Calculated properties

When an O atom (neighbours Zn at 1.93 Å (which has 4 O), In at 2.11 Å (6 O), In at 2.15 Å (5 O), In at 2.53 Å (4 O); 3.1 Å from the defect) at an O vacancy (charge 0; the missing O was bonded to 4 In; nearest metals In at 1.8 Å, In at 2.1 Å, In at 2.2 Å, In at 2.8 Å and In at 3.5 Å) in amorphous oxide with a metal composition of In:Ga:Zn = 4:1:1 is calculated with HSE06 on r2SCAN geometries (remark: such values missed their lab check; a learned potential made the glass; includes a lasting rearrangement of the glass), the ¹⁷O C_Q is 3.18 MHz and the asymmetry parameter η of the electric field gradient tensor is 0.62.

We ran B3LYP-D4/C-PCM on the intermediate in the aqueous cleavage of the Sn-O bond of Sn(OH)3-OSn(OH)3 (a cluster model of SnO2) by H3PO4 (4 further explicit waters, etchant at 1 mol/L, a path on which the metal first binds the new group; at this point: with the bond whole and a new group other than water on the metal) and found that its distance between the central Sn and the leaving O is 2.138 angstrom.

When the reaction Al(N2H4)* + 3 F* → AlF3(N2H4)(g) at the added Al atom (originally bonded to 5 F) on α-AlF3(01-12) plus one AlF3 unit (cell area 1.92 nm²) is calculated with rev-vdW-DF2//r2SCAN+rVV10 (remark: not checked against measurements; a state may be metastable), the desorption energy of the volatile etch product is 3.22 eV.

When barium and tungsten co-doped Hf0.5Zr0.5O2, antipolar orthorhombic phase (Pbca), at 3.12% and 3.12% of cation sites, respectively (σ = 0, single SQS configuration, Hf15Zr15BaWO64) is calculated with r2SCAN+rVV10, the mean q_B(Ba) is 1.54 e, the mean q_B(Hf) is 2.73 e, the mean q_B(Zr) is 2.69 e, the mean q_B(W) is 3.13 e and the mean q_B(O) is -1.34 e.

We ran optB88-vdW on rev-vdW-DF2 geometries on an ordered monolayer of the amine C12H27N (R-NH2 → RNH2*, R = dodecyl) on bare Ti(0001) (5.39 molecules per nm², 2 per cell) (remark: not checked against measurements; r2SCAN+rVV10's magnetism here may be an artefact; without spin, though the layer may be magnetic) and found that its SAM formation energy per molecule vs the unfunctionalized surface and gas-phase precursor (negative if exothermic) is -2.32 eV.

We ran HSE06 on Si on C's site near the interface of nitrided SiO2 on the polar faces of 4H-SiC (3.1 Å into the 4H-SiC from interface 2, the C face, (000-1), of 4H-SiC against nitrided SiO2, at a site bonded to 4 Si) (remark: one site in one model) and found that its net spin moment of the cell at charge +4 is 0.00 μB, its shortest bond length of the Si atom, to C, charge state +4 is 1.796 angstrom and its intrinsic atomic orbital (IAO) partial charge of Si in charge state +4 is 0.80 e.

When CH3OH* → CH2OH* + H* on Ru(0001) with 3.1 Me-amd per nm² (1.59 nm² cell, Me-amd: N,N'-dimethylacetamidinate) is calculated with harmonic transition-state theory on rev-vdW-DF2 (remark: this method missed its lab check on clean surfaces' barriers), the log₁₀ of the forward rate constant k_f (s⁻¹) at 200 °C is 3.2, the log₁₀ of the forward rate constant k_f (s⁻¹) at 300 °C is 4.4, the log₁₀ of the forward rate constant k_f (s⁻¹) at 400 °C is 5.3, the log10 of the reverse reaction rate per site in s⁻¹ at unit coverages and 300 °C is 4.1 and the log10(reaction probability per collision from the gas) at 300 °C, site blocking by the layer ignored is -8.6.

When a Si dangling bond (backed by two O and one Si) near the interface of SiO2 on Si(110) (1.4 Å into the amorphous SiO2 from interface 1, total charge 0, reaction: Si• + NH3 → Si-NH2 + H) is calculated with r²SCAN (remark: one path at one site in one model; the bonds that change differ from those named; the released atom ends up bonded, not free; only one step of a longer route, starting from an intermediate; only H's modes are counted; not checked against measurements), the ΔE_ZPE‡ (forward, H) is -0.226 eV, the zero-point correction to the forward migration or reaction barrier for ²H is -0.160 eV, the ΔZPE of the reverse barrier with hydrogen is -0.052 eV and the ΔZPE of the reverse barrier with deuterium is -0.036 eV.

We ran r²SCAN on interstitial O near the interface of HfSiO4 on Si(001) (0.7 Å into the Si from interface 2, the lower (001) face of Si against HfSiO4, bonded to 2 Si at charge 0, Fermi level at the VBM of Si, against O2 molecules) (remark: one site in one model; not checked against measurements) and found that its E^f (q = 0) is -3.75 eV.

We ran TASK on O interstitial near the amorphous Al2O3/amorphous In3GaZn2O8 interface (depth 2.9 Å in a-Al2O3 from interface 2, q = +2: 2 Al and 1 In neighbours, q = -2: 2 Al and 1 Zn neighbours) (remark: one site in one model; shallow levels aren't counted; includes a wider rearrangement of the stack; the defect moves or rebonds away from this site; its depth differs with its charge) and found that its equilibrium charge state for E_F = E_VBM of a-In3GaZn2O8 is 0.00 e and its equilibrium charge state at E_F = E_C in a-In3GaZn2O8 is -2 e.

We ran PBEsol on the band of the antisymmetric C-H stretch of CH2 bonded to two C (mixed with the antisymmetric C-H stretch of CH2 bonded to C and Si; one mode per cell) at the reacting site before the step O-H* + O-Si(nPr)Cl2* → (O)2Si(nPr)Cl* + HCl (earlier: Si(nPr)Cl3 binds at O-H and loses Cl as HCl) on a-SiO2 with 4.1 surface OH sites per nm² (simulation cell of 1.5 nm²) (remark: not checked against measurements; one small patch, and a learned potential made the glass; rough, from few k-points) and found that its infrared intensity per cell, sum of the two in-plane polarizations is 0.7 km/mol.

We ran PBEsol on the band of the N-H stretch of weakly hydrogen-bonded NH bonded to Al and Hf (one mode per cell) at the reacting site after the step N-H* + Hf(NMe2)4 → N-Hf(NMe2)3* + HNMe2 on AlN(10-10) surface with each top-layer Al capped by one NH2 and each top-layer N by one H (simulation cell of 0.9 nm²) (remark: the product may have lower forms) and found that its harmonic normal-mode frequency is 3305 cm^-1.

When the reaction Si2H6(g) → SiH3* + SiH3* (dissociative adsorption; SiH3 goes to the Ga atom and SiH3 to the P atom) at the two atoms of one dimer (bare Ga and bare P) on clean mixed-dimer 2×4 reconstruction of GaP(001) (simulation cell of area 2.36 nm²) is calculated with transition-state theory on r2SCAN+rVV10 (remark: this method missed its lab check on barriers; the path's product lies well above the lowest), the lg(r/s⁻¹) per vacant site for reaction from the gas phase at 400 °C and 1 Torr is -2.5, the lg(r/s⁻¹) per vacant site for reaction from the gas phase at 550 °C and 1 Torr is -1.7, the lg(r/s⁻¹) per vacant site for reaction from the gas phase at 700 °C and 1 Torr is -1.0, the log10 surface reaction rate constant (s⁻¹, from the adsorbed state, 400 °C) is 4.7, the log10 surface reaction rate constant (s⁻¹, from the adsorbed state, 550 °C) is 6.0 and the log10 surface reaction rate constant (s⁻¹, from the adsorbed state, 700 °C) is 6.9.

We ran r²SCAN on an In atom (neighbours O at 2.10, 2.13, 2.15, 2.15 and 2.20 Å; nearest metal Zn at 3.24 Å; 2.14 Å from the defect) at an O vacancy (charge +2; the missing O was bonded to 2 In, 1 Ga and 1 Zn; nearest metals In at 2.1 Å, Zn at 2.3 Å, Ga at 2.5 Å, In at 2.7 Å and In at 3.4 Å) in amorphous In-Ga-Zn oxide (In:Ga:Zn = 4:2:3) (remark: not checked against measurements; a learned potential made the glass; without the cell's charged background, about 0.2 eV higher per unit of positive charge; with the core hole its sign may differ) and found that its initial-state In 1s core-level shift (CLS) from the mean In binding energy in the defect-free film is 0.53 eV and its initial-state In 1s core-level shift (CLS) from the same atom's binding energy in the pristine structure is 0.75 eV.

We ran ωB97X-D3(BJ) on the In(CH2)(CH3)2 + OH abstraction channel of the gas-phase O + In(CH3)3 reaction and found that its first reactant's reacting C–H bond length is 1.10 angstrom, its first-reactant Mayer bond order for the C–H bond that undergoes reaction is 0.95, its q_Hirshfeld(In) in the first reactant is 0.60 e and its Hirshfeld partial charge on C at the reaction center of the first reactant is -0.31 e.

We ran detailed balance with unit sticking on rev-vdW-DF2 on Al(hfac)I2 adsorbed on Al/Cu-terminated η2-CuAl(001) (axes b < c < a) (hfac: hexafluoroacetylacetonate) (remark: this method missed its lab check on binding energies) and found that its log10 of the desorption rate constant in s⁻¹ at 200 °C is -11.8, its log10 of the desorption rate constant in s⁻¹ at 300 °C is -6.4 and its log10 of the desorption rate constant in s⁻¹ at 400 °C is -2.6.

We ran r²SCAN on an O atom (bonded to 2 In and 1 Ga; 4.00 Å from the defect) at interstitial H (charge -1; as a hydroxyl; nearest metals In at 2.5 Å, In at 2.5 Å, In at 2.6 Å, In at 2.8 Å and Ga at 3.0 Å) in amorphous In-Ga-O with In:Ga = 1:1 (remark: not checked against measurements; a learned potential made the glass; metals trap two of the electrons, and in HSE06 such forms are almost never as stable as charge +1; includes a lasting rearrangement of the glass; without the cell's charged background, about 0.2 eV higher per unit of positive charge; with the core hole its sign may differ) and found that its initial-state O 1s core-level shift (CLS) from the mean O binding energy in the defect-free film is -0.18 eV and its initial-state O 1s core-level shift (CLS) from the same atom's binding energy in the pristine structure is 0.02 eV.

We ran PBEsol on the band of the antisymmetric deformation of CH3 bonded to Ga (mixed with the antisymmetric deformation of CH3 bonded to Ir; 4 modes per cell) at the reacting site after the step GaMe3 → GaMe2* + Me* on bare Ir(111) (1.0 nm² cell) (remark: such values missed their lab check in r2SCAN+rVV10; the product may have lower forms) and found that its intensity-weighted band center in the harmonic approximation is 1349 cm^-1.

We ran transition-state theory with Eckart tunneling on PW6B95-D3(BJ)//ωB97X-D3(BJ) on the abstraction reaction SiH3N(CH3)2 + CF3 → SiH3N(CH2)(CH3) + CHF3 in the gas phase and found that its log₁₀ of the second-order rate constant (cm³ molecule⁻¹ s⁻¹) in the infinite-pressure limit at 100 °C is -14.9, its log₁₀ of the second-order rate constant (cm³ molecule⁻¹ s⁻¹) in the infinite-pressure limit at 200 °C is -14.7, its log₁₀ of the second-order rate constant (cm³ molecule⁻¹ s⁻¹) in the infinite-pressure limit at 300 °C is -14.6 and its log₁₀ of the second-order rate constant (cm³ molecule⁻¹ s⁻¹) in the infinite-pressure limit at 400 °C is -14.4.

We ran r2SCAN+rVV10//rev-vdW-DF2 on *CHNH → *HCN + *H on NiAl(100) (Al-terminated) (remark: not checked against measurements) and found that its reaction energy relative to isolated adsorbed species, without coadsorbate interactions is 0.48 eV.

We ran r2SCAN molecular dynamics on one impact of a neutral 35 eV Ar atom on Cl/Cu(111) with 9.1 Cl per nm² added to the bare surface (incident at 0° to the surface normal, trajectory 0.84 Å from Cl (height 1.6 Å above the top) and 0.17 Å from Cu (depth 0.4 Å below the top), 0 K slab) (remark: the adsorbed layer starts crowded, so much of this may come from its strain's release; collision chains can meet their periodic images in this cell; one trajectory, not a mean) and found that its final kinetic energy E_k of the atoms left behind after a 235 fs simulation is 11.21 eV, its ΔPE at the last time step (235 fs) is 10.82 eV and its dissipated energy E_diss from damping that mimics the surrounding solid (end of run, 235 fs) is 8.95 eV.

We ran binary-encounter-Bethe (BEB) theory on G0W0 levels//ωB97X-D3(BJ) on gaseous InH3(PMe3) (name: trihydrido(trimethylphosphine)indium) (remark: not checked against measurements) and found that its ionization rate constant K_iz for Maxwellian electrons at T_e = 2 eV is 6.9e-16 m³/s, its ionization rate constant K_iz for Maxwellian electrons at T_e = 3 eV is 5e-15 m³/s, its ionization rate constant K_iz for Maxwellian electrons at T_e = 5 eV is 2.9e-14 m³/s and its ionization rate constant K_iz for Maxwellian electrons at T_e = 10 eV is 1.4e-13 m³/s.

We ran transition-state theory on RPBE//r2SCAN+rVV10 on the reaction O-H* + O-ZrCl3* → (O)2ZrCl2* + HCl (later ligand exchange; following O-H* + ZrCl4 → O-ZrCl3* + HCl; the grafted Zr is bonded to one O and two OH of the surface) on hydroxylated hexagonal La2O3(0001) surface with 10.0 OH/nm² (surface supercell of 1.20 nm²) (remark: r2SCAN+rVV10 missed its lab check on barriers; a lower path may exist; may be largely strain; other bonds change too; the products lie above the transition state) and found that its log10(k/s⁻¹) at 100 °C is -6.9, its log10(k/s⁻¹) at 200 °C is -2.6, its log10(k/s⁻¹) at 300 °C is 0.2 and its log10(k/s⁻¹) at 400 °C is 2.2.

When AlH(CH3)2(ads) on (Al,Co)-terminated CoAl(110) with preadsorbed Al (14.3 nm⁻²) (A = 0.91 nm²) is calculated with optB88-vdW//rev-vdW-DF2 (remark: the same calculation in rev-vdW-DF2 missed its lab check on clean surfaces; it may split as it lands), the adsorption energy ΔE_ads (exothermic negative) is -1.76 eV.